Computed values

- C in Fd-3m, S on C's site, in its lowest form at each charge: DD-r2SCAN (2+/+) defect level above the top of the valence band 2.54 eV, pressure coefficient of the (+2/+1) charge transition level with respect to the valence band edge 3 meV/GPa, d[E$_{C}$ − ε(+2/+1)]/dP 3 meV/GPa
- HfO$_{2}$($\bar{1}$11) (monoclinic, chlorinated surface, 9.2 Cl/nm²), reaction Hf* + 4 Cl* + 3 H2(g) → Hf vacancy + HfH3Cl(g) + 3 HCl(g) at a top Hf atom (originally bonded to 4 O and 3 Cl), 1.31 nm² supercell: r2SCAN+rVV10 (remark: this method missed its lab check on which materials etch; includes the strain of a crowded layer; may include a rearrangement of the surface) overall reaction energy per removed atom 8.04 eV
- clean Cu(111) surface, band of the bend of NH bonded to C and two Cu (the highest in wavenumber of 4 such; one mode per cell) at the reacting site after the step aniline → NHPh* + H* (aniline dissociates at a bond to H), 0.9 nm² surface cell: r2SCAN+rVV10 (remark: not checked against measurements; the product may have lower forms) IR intensity per cell from the dynamic dipole normal to the surface 3.9 km/mol
- amorphous In-Zn oxide (In:Zn = 5:1), O atom (bonded to 4 In; 3.57 Å from the defect) at interstitial H (charge -1; as H on metal; nearest metals In at 1.9 Å, In at 2.3 Å, Zn at 2.6 Å, Zn at 2.9 Å and In at 3.2 Å): r2SCAN meta-GGA (remark: not checked against measurements; a learned potential made the glass; usually not the lowest form at this charge; without the cell's charged background, about 0.2 eV higher per unit of positive charge; with the core hole its sign may differ) initial-state chemical shift of the O 1s binding energy from its mean in the defect-free film 0.18 eV, defect-induced initial-state shift in the O 1s binding energy of the same atom -0.20 eV